HSE06 run on SrNi2AsN in Cmcm finished: calculated VBM–CBM gap = 0.0 eV
r²SCAN run on barium chromate in P2₁/c finished: calculated VBM–CBM gap = 3.2 eV; vs experiment: BaCrO4 (Pnma): band gap 2.63 eV
HSE06 run on Ba₇Sb₄O in C2/m finished: calculated VBM–CBM gap = 1.5 eV
HSE06 run on Ca₄MgSi₂N₆ in Fddd finished: calculated VBM–CBM gap = 3.6 eV
r²SCAN run on LiAg₄Cl₇ in Cm finished: calculated VBM–CBM gap = 0.0 eV
r2SCAN+U run on InNpCl₅ in C2/c finished: calculated VBM–CBM gap = 1.4 eV
r²SCAN run on LaMg₂In₃ in P6₃/mmc finished: calculated VBM–CBM gap = 0.0 eV
HSE06 run on CaCd₂Cl₆ in R3 finished: calculated VBM–CBM gap = 5.0 eV
HSE06 run on PuCm2O6 in P-3m1 finished: calculated VBM–CBM gap = 0.0 eV
r2SCAN+U run on Ba₃Sn₂VO₉ in C2/m finished: calculated VBM–CBM gap = 1.3 eV
HSE06 run on Ba3CaTa2O9 in P-3m1 finished: calculated VBM–CBM gap = 4.8 eV
HSE06 run on MnAu₂F₈ in P2₁/c finished: calculated VBM–CBM gap = 2.6 eV
HSE06 run on Sr₃CaSb₂O₉ in P2₁/c finished: calculated VBM–CBM gap = 3.5 eV
HSE06 run on C₂₂H₁₃IO₂ in P1̄ finished: calculated VBM–CBM gap = 3.5 eV
HSE06 run on NaVO₂F₂ in P2₁ finished: calculated VBM–CBM gap = 3.9 eV
r²SCAN run on CaAg₂GaAl in Imm2 finished: calculated VBM–CBM gap = 0.0 eV
HSE06 run on Li6PuO6 in R-3m finished: calculated VBM–CBM gap = 2.9 eV
r²SCAN run on FeRhGe in P4/nmm finished: calculated VBM–CBM gap = 0.0 eV
HSE06 run on Zn2Ti3O8 in R-3m finished: calculated VBM–CBM gap = 3.6 eV
HSE06 run on TlNiPu₂S₄ in Cmcm finished: calculated VBM–CBM gap = 0.8 eV
HSE06 run on KLaSiS₄ in P2₁ finished: calculated VBM–CBM gap = 3.6 eV
r2SCAN+rVV10 run on Cu2ZnMnTe4 in I-42m finished: calculated VBM–CBM gap = 0.0 eV
HSE06 run on CsY(CO3)2 in C2/c finished: calculated VBM–CBM gap = 6.2 eV
HSE06 run on C₂H₈AsNO₆ in P2₁/c finished: calculated VBM–CBM gap = 6.3 eV